A (11-20) slab of Pb3SSeTe in No. 156 (8.9 Å thick film) was studied in PBEsol, where its conduction band minimum below the vacuum level equals 3.71 eV.
Within rev-vdW-DF2, ordered W0.5Mo0.5O3 in No. 31 is found to have a conduction-band effective mass of 0.76 m_0.
Within LDA, a slab cut parallel to the (001) plane of Ti (thickness ~12 Å, Fe replacing the outermost Ti atoms) is found to have a net magnetic moment μ of 0.63 Bohr magnetons per atom.
The (10-10) surface of LiIO3 in P63 (9.4 Å film) was studied in PBEsol, where its E_surf equals 0.49 J/m2.